| compound | space group | theory | result |
|---|---|---|---|
| manganese titanium fluoride MnTiF6 | R-3 | PET-OMat-S (machine-learned potential) | cell volume per atom 15.7 Å^3/atom |
| zinc bromide ZnBr2 | P4_2/nmc | PET-OMAD-S+D3(BJ) (machine-learned potential) | highest Gamma-point phonon wavenumber of the calculated cell 256.4 1/cm |
| ordered RbCuS0.5Se0.5 | Amm2 | GGA-PBEsol | min. optical phonon freq. at Γ (imag. as negative) 30.80 1/cm; average ε_∞ 4.543; long-wavelength index of refraction (isotropic average) 2.131 |
| rubidium tin arsenide Rb2SnAs2 | Ibam | HSE | calculated band gap 1.47 eV |